Compound & System & Functional & Remark & Energy of attraction between the defect and the domain wall (negative if they repel) [eV] \\
\hline
an interstitial O at the 180° domain wall on (010) in polar orthorhombic (Pca21) Hf0.5Zr0.5O2 & with the tetragonal pattern reversed and the polar layers in register, which is locally Pbca, cations ordered in planes that alternate along c, charge -2, defect at (0, 0, 0.5) of the non-polar parent's cell, one defect per 53 Å² of wall & LDA on r2SCAN+rVV10 geometries & not checked against measurements; the defect partly reverses its neighbours; the defect changes its form as the wall passes; a layer can be half reversed, so the wall's places are only nominal; the extra O can hold its layer partly reversed; uncorrected for its images' field, which can attract the wall & 0.019 \\